First-principles data

## ordered Sn0.4Ge0.2Si0.4 in R-3m, -0.8% biaxial strain in the (0001) plane
PBEsol results
frequency of the lowest Γ-point optical mode (negative values denote imaginary frequencies): 28.87 1/cm

## Ni3Pb in P63/mmc
MACE-MPA-0 (machine-learned potential) results
atomic volume: 13.9 Å^3/atom

## Cs3Au2I in P4/mmm
WC results
atomic volume: 39.7 Å^3/atom

## ordered Mg0.2Cd0.8Te in I-4m2
LDA results
atomic volume: 33.5 Å^3/atom

## BaSrCdSb2 in Cm
rMGGAC results
electron band mass: 0.33 mₑ

## ordered Sn0.5Si0.5P in I-42d, on the lattice of ZnSiP2
PBEsol results
DOS within ~0.2 eV of EF: 0.577 states/eV per atom

## Pb3Zn2S5 in R3m
r2SCAN+rVV10 results
atomic volume: 24.1 Å^3/atom

## HfZrW2Ge2 in I4mm
r2SCAN results
ρ: 12.29 g/cm^3
average nearest-neighbor distance: 2.734 Å
unit-cell parameter a: 3.857 Å
lattice parameter c: 14.22 Å
⟨d⟩ from the W site to its 8 NNs: 2.722 Å

## MgHg2Zn2Te5 in R3m
r2SCAN results
hole effective mass (harmonic mean over directions): 0.154 mₑ

## YLuZnIn in I4/mmm
SOGGA results
formation energy from the elements: -0.43 eV per atom

## Ca3MgCdAl in I4/mmm
PBEsol results
DOS within ~0.4 eV of EF: 0.640 states/eV per atom
G_VRH: 20.85 GPa
aggregate Young's modulus Y (VRH): 51.83 GPa
maximum phonon frequency at Γ (simulation cell): 221.9 1/cm
ΔH_mix relative to Ca3Mg2Al (P4/mmm) and Ca3Cd2Al (P4/mmm): 2.840 meV per atom
Hill-averaged Poisson ratio: 0.243

## HfNi5 in Cmmm, +3% biaxial strain in the (100) plane
PET-OMAD-S (machine-learned potential) results
atomic volume: 12.1 Å^3/atom

## Cs3RbNa2Sb2 in P3m1
HSE06 results
formation energy from the elements: -0.46 eV per atom

## MgMnC2O6 in R-3
HSE06 results
atomic volume: 9.8 Å^3/atom

## TaNb2Au6 in R-3m, at 4 GPa
PET-MAD-S 1.6 (machine-learned potential) results
remark: without LO-TO splitting
highest Γ-point phonon frequency: 199 1/cm

## Na3TaSeS3 in Cm
r2SCAN results
maximum phonon frequency at Γ (simulation cell): 429.5 1/cm
ΔH_mix relative to Na3TaS4 (I-42m) and Na3TaSe4 (I-42m): 0.066 meV per atom